Calculated properties

Crystal & Symmetry & Case & Method & Remark & Result \\
\hline
clean bixbyite Y₂O₃(111) surface & - & etch step CH2F2(g) → CH2F (on 1 O and 1 Y) + F (on 3 Y) (CH2F2 breaking its C-F bond), supercell cross-section 1.94 nm² & transition-state theory on r²SCAN+rVV10 & not checked against measurements & common logarithm of the rate in s⁻¹ per empty site for crossing the barrier from the gas at 1 Torr and 250 °C -4.2; common logarithm of the rate in s⁻¹ per empty site for crossing the barrier from the gas at 1 Torr and 600 °C -1.4; log10 of the rate constant in s⁻¹ for reaction from the adsorbed state at 25 °C -12.2; log10 of the rate constant in s⁻¹ for reaction from the adsorbed state at 250 °C -1.3; log10 of the rate constant in s⁻¹ for reaction from the adsorbed state at 600 °C 4.6 \\
hydroxylated (-111) face of monoclinic-phase HfO₂ bearing 2.3 terminal and 2.3 bridging OH groups per square nanometer & - & surface Hf atom (bonded to 6 O, and to N of the adsorbate; 1.8 Å below the adsorbate-free surface's top heavy atom) beside the adsorbed product of the step O-Zr(C5H5)(NMe2)2* + H2O → O-Zr(C5H5)(NMe2)(OH)* + HNMe2 (earlier: ZrCp(NMe2)3 binds at O-H and loses NMe2 as HNMe2), adsorption density 0.76 nm⁻² & r²SCAN+rVV10 & the product may have lower forms & smallest bond length d(Hf–O) 2.09 angstrom; maximum Hf–O bond length 2.27 angstrom; Hf–N bond length to the adsorbate 2.42 angstrom \\
Ni₂Al₃ & P-3m1 & Mn diffusing by the vacancy mechanism, substitutional on the Ni site, paired with V_Ni & RPBE on r²SCAN geometries & not checked against measurements & vacancy–solute binding energy, positive for attraction 0.13 eV \\
cyclo[C(CH)CHCHCHCH]* -> CHCHCHCHCCH* on Hf/N-terminated HfN(100) & - & - & RPBE//rev-vdW-DF2 & - & E_TS − E_IS, with the adsorbed reactant as initial state 1.56 eV \\
an O vacancy near the interface of amorphous Al2O3 on ZnO(11-20) & - & 5.3 Å into the amorphous Al2O3 from interface 1, at a site bonded to 3 Al & DFT (r2SCAN) & one site in one model; shallow levels aren't counted; includes a wider rearrangement of the stack; a lower structure may be missing & sole stable charge state within the ZnO band gap 2 e \\
monoclinic ZrO₂(-111) hydroxylated to 4.5 bridged OH groups/nm² & - & O atom (bonded to S, and to Zr of the surface) of intact adsorbed MeSO3H, adsorption density 0.75 nm⁻² & r²SCAN+rVV10 & at best metastable, as a reacted form is lower; a bond of the surface opens & bond distance R(O–S) 1.48 angstrom; adsorbate–substrate bond distance d(O–Zr) 2.27 angstrom; vertical distance above the highest heavy atom of the adsorbate-free surface 1.0 angstrom \\
β-Ga2O3 & C2/m & Fe on Ga's site next to In on Ga's site, charge +1, spin 2, on the Ga site with 6 O at a mean 2.00 Å and the Ga site with 6 O at a mean 2.00 Å, about C1 symmetry, nucleus: O with 3 Ga at 1.86 to 2.07 Å and 1 Fe at 2.10 Å, 2.1 Å from the atom with the most spin & hybrid DFT (HSE06) & the ground state is unsure & spin-up minus spin-down p occupation in the atom's PAW sphere 0.082 electrons \\
bilayer of GaSe-type GaInTe2 (Te-Ga-In-Te from the bottom) midway between AbbA BccB and AbbA CaaC stacking & - & stacking notation starts at the bottom, capitals mark anions & optB86b-vdW & not checked against measurements; sensitive to the choice of valence shells & energy difference ΔE from the AbbA BccB stacking order 25.46 meV per unit cell; vertical separation between the closest atomic planes of neighboring layers 3.469 angstrom \\
organosilicate glass (SiCOH) with CH3/Si = 1/3 (Si₃₀C₁₀O₅₅H₃₀ model) & - & reaction Si-CH3 + H2S → Si-SH + CH4 of one molecule with one Si-CH3 bond, attack on Si bonded to 3 O and 1 C, cleaving one 1.84 Å bond to C that carries 3 H and 1 Si, at 110°, 111° and 112° to that bond, site chosen for low product energy & PBE0-D3(BJ) on r²SCAN+rVV10 geometries & the glass is a bond-switching model & calculated zone-center band gap of the bare supercell before adding the molecule 8.08 eV; calculated E_g (supercell, Γ, pre-reaction complex) 6.43 eV; calculated gamma-point energy gap of the simulation cell at the TS geometry 6.02 eV; calculated Γ-point band gap of the product supercell 6.90 eV \\
gaseous SnH(NH2)3 & - & name: triamidohydridotin & binary-encounter-Bethe (BEB) theory on G0W0 levels//ωB97X-D3(BJ) & this method missed its lab check & σ_max (total electron-impact ionization) 12.9 Å² \\
clean Ge(100)-p(2×2) buckled-dimer surface after addition of 9.4 F atoms per nm² & - & recoil ejection of GeF from the surface, single-trajectory result for a 5.927 eV outward normal recoil of the whole GeF group, 2 Ge-Ge and 2 Ge-F bonds to the surface, Ge 1.73 Å below the highest atom, 1.28 nm² cell at 0 K & r²SCAN molecular dynamics & - & magnetisation integrated within the GeF group's atomic spheres at t = 15.57 fs 0.00 μB; magnetisation integrated within the GeF group's atomic spheres at t = 32.73 fs 0.00 μB; magnetisation integrated within the GeF group's atomic spheres at t = 52.3 fs 0.00 μB; magnetisation integrated within the GeF group's atomic spheres at t = 75.19 fs 0.00 μB; magnetisation integrated within the GeF group's atomic spheres at t = 98.07 fs 0.00 μB; magnetisation integrated within the GeF group's atomic spheres at t = 120.95 fs 0.11 μB \\
Si₃H₈* → SiH₃SiH₂* + SiH₃* on Nb-precovered, Si-terminated NbSi₂(10-12) (16.9 Nb/nm²) & - & cell cross-section 1.53 nm^2 & r²SCAN+rVV10//rev-vdW-DF2 & the same calculation in rev-vdW-DF2 missed its lab check on clean surfaces' barriers; the surface itself rearranges; the layer rearranges into a lower form than its reference; an adsorbed state may be short-lived; the layer is metastable; only an estimate, as no saddle converged; a reactant or product has no intact minimum & E_a of the reverse step, with the products adsorbed apart as the reference 2.83 eV \\